DFT results

Formula & Space group & Case & Theory & Remark & Segregation energy (on the site nearest the fault plane, negative if bound) [eV] & Segregation energy (on the lowest site near the fault, negative if bound) [eV] \\
\hline
ruthenium & #225 & substitutional Cu on the Ru site at the (111) intrinsic stacking fault & r²SCAN (VASP) & not checked against measurements & 0.308 & -0.065 \\